DFT results

hexagonal Li₅CBr (space group P-6m2, #187) by DFT-r2SCAN => calculated Eg^dir 0.19 eV
tetragonal Cs₂PdF₄ (space group P4₂/mnm, #136) by r2SCAN+rVV10 => calculated Eg^dir 2.66 eV
monoclinic H₃IO₂ (space group P2₁, #4) by r2SCAN+D4 => calculated Eg^dir 1.91 eV
monoclinic Cu₂BI₅ (space group C2, #5) by DFT-HSE06 => calculated Eg^dir 3.27 eV
trigonal KSrBiF₆ (space group P3, #143) by DFT-HSE06 => calculated Eg^dir 7.10 eV, crystal density 5.39 g/cm³, energy above the lowest-energy combination of other phases 5 meV atom⁻¹
tetragonal Li₂MgGeSe₄ (space group I-4, #82) by HSEsol => calculated Eg^dir 3.18 eV, crystal density 3.72 g/cm³, energy above the lowest-energy combination of other phases 5 meV atom⁻¹; vs experiment: Li2MgGeSe4 (orthorhombic): density 3.686 g/cm³ (single crystal, 153 K, calculated from X-ray cell)
rhombohedral Ba₃MnFe₂O₉ (space group R3m, #160) by DFT-r2SCAN => calculated Eg^dir 0.80 eV
tetragonal Mg₂CdSb₂ (space group P-4m2, #115) by r2SCANh => calculated Eg^dir 1.56 eV, crystal density 4.60 g/cm³
orthorhombic SiNH (space group Pmn2₁, #31) by DFT-HSE06 => calculated Eg^dir 6.30 eV
monoclinic Pb₃HgBr₆ (space group P2₁/m, #11) by DFT-HSE06 => calculated Eg^dir 2.42 eV
trigonal TlCo₂SbO₆ (space group P312, #149) by DFT-r2SCAN => calculated Eg^dir 1.91 eV
hexagonal Sr₅Sb₃H (space group P6₃/mcm, #193) by DFT-PBE => calculated Eg^dir 0.34 eV